Ge(100)-(2×1), with one Cl on each dimer atom, recoil ejection of Cl from the surface, kick along the outward normal to the Cl atom, which has 1 Cl-Ge bond to the surface and is outermost, 1.28 nm² cell at 0 K by r2SCAN meta-GGA (remark: Bader's method divides the host's own bonds unreliably) => average QTAIM charge of the Ge atoms directly bonded to it before the impulse 0.48 e